DFT results

Ge2Si13Sn (P-42m), substitutional As on the Ge site (site 1 of 2), 1 out of 4 by DFT-r2SCAN -> calculated maximum gap around the Fermi energy 0.439 eV, calculated HOMO-LUMO gap 0.000 eV
Cd2Zn2S3Se (Fmm2) by DFT-HSE06 -> calculated maximum gap around the Fermi energy 2.304 eV, calculated HOMO-LUMO gap 2.304 eV
CuGaRhTa (F-43m), neutral Ga vacancy defect, calculated in a cell of 32 atoms by DFT-HSE06 -> calculated maximum gap around the Fermi energy 0.470 eV, calculated HOMO-LUMO gap 0.000 eV
Y6RuI10 (P-1) by GW (G0W0 from r²SCAN) (remark: doubtful) -> calculated maximum gap around the Fermi energy 1.140 eV
AgIn5S4Se4 (P-42m) by DFT-PBEsol -> calculated maximum gap around the Fermi energy 0.231 eV, calculated HOMO-LUMO gap 0.231 eV
CdS2Te2Zn3 (Pm) by DSH -> calculated maximum gap around the Fermi energy 1.713 eV, calculated HOMO-LUMO gap 1.713 eV
As5Ga6Sb (Pmm2) by DFT-HSE06 -> calculated maximum gap around the Fermi energy 0.857 eV, calculated HOMO-LUMO gap 0.857 eV
Ba3TiSn2O9 (P-3m1) by DFT-HSE06 -> calculated maximum gap around the Fermi energy 4.300 eV, calculated HOMO-LUMO gap 4.300 eV
O8Si3Zn2 (C2/m), neutral Si self-interstitial, calculated in a cell of 39 atoms by DFT-PBEsol -> calculated maximum gap around the Fermi energy 1.711 eV, calculated HOMO-LUMO gap 1.711 eV
MgAg2GeS4 (Pmn21), Pb substituting for Ag, 25% Pb by revTPSS -> calculated maximum gap around the Fermi energy 0.816 eV, calculated HOMO-LUMO gap 0.000 eV
O4RhTa (P2/c), substitutional Pt on the Rh site, 1 out of 4 by DFT-HSE06 -> calculated maximum gap around the Fermi energy 1.757 eV, calculated HOMO-LUMO gap 0.000 eV
BrClLi2 (I-42d), substitutional I on the Cl site, 1 out of 8 by DFT-HSE06 -> calculated maximum gap around the Fermi energy 5.717 eV, calculated HOMO-LUMO gap 5.717 eV
Ge2HfO8Ti (P2), substitutional Ga on the Ge site (site 1 of 2), 1 out of 8 by DFT-HSE06 (remark: doubtful: the k-mesh, or the interpolation on it, may be too coarse) -> calculated maximum gap around the Fermi energy 4.243 eV
AlB2LuO6 (R-3) by DFT-HSE06 -> calculated maximum gap around the Fermi energy 7.776 eV, calculated HOMO-LUMO gap 7.776 eV
Si2Sn (P2/m), substitutional Al on the Si site (site 2 of 4), 1 out of 16 by DFT-HSE06 -> calculated maximum gap around the Fermi energy 0.401 eV, calculated HOMO-LUMO gap 0.000 eV
RhPCl2, Si substituting for P in a sheet, 1 in 9 by DFT-HSE06 (remark: doubtful: the cell's symmetry or starting geometry may have kept it from a lower structure) -> calculated maximum gap around the Fermi energy 1.857 eV, calculated HOMO-LUMO gap 0.655 eV, largest on-site spin moment 0.304 μ_B